Ga7Cu5Ca [#44]
functional: DFT-r2SCAN
CIE 1976 lightness: 87
CIELAB a*: -1
b* value: 2
chroma (C*_ab): 3

GaFe [#166]
functional: DFT-r2SCAN
reflectivity at 450 nm: 52 %
reflectivity at 550 nm: 60 %
reflectivity at 633 nm: 62 %
reflectivity at 650 nm: 62 %

CaHfSe3 [P63/mmc]
functional: r2SCAN+rVV10
interband imaginary permittivity ε″ at 0.5 eV: 4.5
interband imaginary permittivity ε″ at 0.75 eV: 4.5
interband imaginary permittivity ε″ at 1 eV: 8.5
interband imaginary permittivity ε″ at 1.25 eV: 8.4
interband imaginary permittivity ε″ at 1.5 eV: 3.4
interband imaginary permittivity ε″ at 2 eV: 3.6

ZnFe2Sc3 [#123]
functional: DFT-r2SCAN
real part of the dielectric function at 633 nm: -1.6
ε_2 at 633 nm: 15

SnBaSe2F [#129]
functional: r2SCAN+rVV10
average QTAIM charge of Ba: 1.57 e
average QTAIM charge of Sn: 1.09 e
average QTAIM charge of Se: -0.91 e
average QTAIM charge of F: -0.85 e

Mg7Au [Fm-3m]
functional: DFT-r2SCAN
CIE 1976 lightness: 95
CIELAB a*: 1
b* value: 0.00
chroma (C*_ab): 1

ZnLa12Si5 [#71]
functional: DFT-r2SCAN
Si 3p electron count per atom (filled states): 2.8
normalized first moment of the occupied Si 3p projected density of states about E_F: -2.13 eV

Pd5Ni3 [#123]
functional: DFT-r2SCAN
K_0: 188 GPa

PaTlCs2F8 [#119]
functional: DFT-HSE06
calculated lowest direct bandgap: 5.42 eV
calculated band gap in the presence of spin-orbit coupling: 5.18 eV
calculated direct band gap with SOC: 5.22 eV

MgCaBa [#74]
functional: DFT-r2SCAN
J_s: 0.001 T
spin polarization at E_F: 13 %

CsBaSbF6 [P3]
functional: r2SCAN shifted to the HSE06 gap
refractive index n (λ → ∞): 1.63
optical dielectric constant: 2.66
index of refraction n for 589 nm light: 1.65
long-wavelength birefringence: 0.033
double refraction for 589 nm light: 0.037
Abbe value: 49

Y2DyK3O6 [#12]
functional: DFT-r2SCAN
average QTAIM charge of K: 0.81 e
average QTAIM charge of Dy: 2.11 e
average QTAIM charge of Y: 2.16 e
average QTAIM charge of O: -1.48 e

Mo2TlKO8 [#164]
functional: DFT-r2SCAN
K 3p electron count per atom (filled states): 6.0
K 3p-band center vs. VBM (occupied states): -10.62 eV
Tl 6s electron count per atom (filled states): 0.7
Tl 6s-band center vs. VBM (occupied states): -5.61 eV
Tl 6p electron count per atom (filled states): 0.6
Tl 6p-band center vs. VBM (occupied states): -3.39 eV

Ca3Al2Sn2 [Immm]
functional: DFT-r2SCAN
remark: metallic, and in good metals electrons carry most of the heat
Pugh's ratio B/G: 1.47
compressional wave velocity: 4.94 km s⁻¹
transverse sound velocity: 2.95 km s⁻¹
average speed of sound: 3.27 km s⁻¹
Debye temperature T_D: 320 K
amorphous limit of the lattice thermal conductivity: 0.65 W/(m K)

Au2Tl2P2Se6 [#12]
functional: r2SCAN+rVV10
Tl 6s electron count per atom (filled states): 2.0
Tl 6s-band center vs. VBM (occupied states): -4.41 eV
Tl 6p electron count per atom (filled states): 1.0
Au 5d electron count per atom (filled states): 9.6
Au 5d-band center vs. VBM (occupied states): -3.44 eV
P 3p electron count per atom (filled states): 3.0

SnTi3O7 [#11]
functional: DFT-HSE06
calculated lowest direct bandgap: 2.70 eV
calculated band gap in the presence of spin-orbit coupling: 2.53 eV
calculated direct band gap with SOC: 2.70 eV